rSCAN predicts that Ag2LuY3 (#123) has a heat of formation of -0.2 eV/atom.
SOGGA gives Cs3NaSe (#221) (remark: doubtful: the gap is so narrow that the bands may be inverted) a hole conductivity effective mass (directional harmonic mean) of 1.002 mₑ.
GGA-PBEsol predicts that Hg5Mg3S5Te3 (#156) has an atomic volume of 28 A^3/atom.
GGA-PBEsol predicts that HfN4Nb2Ta (#99) has a softest optical mode frequency at q = 0 (negative if unstable) of 68.22 cm^-1.
HSE06 hybrid DFT gives MoSi (#129) (remark: doubtful) a Fermi-surface average of vF of 5.473 10⁵ m/s.
r2SCAN meta-GGA predicts that AsGaIn2P2 (#119) has an atomic volume of 25 A^3/atom.
r2SCAN+D3(BJ) gives K2PdS2 (#71) a heat of formation of -1.1 eV/atom.
HSE06 hybrid DFT predicts that Ni6SbTa (#65) (remark: without LO-TO splitting) has a highest-frequency Γ mode without LO–TO splitting of 267 cm^-1.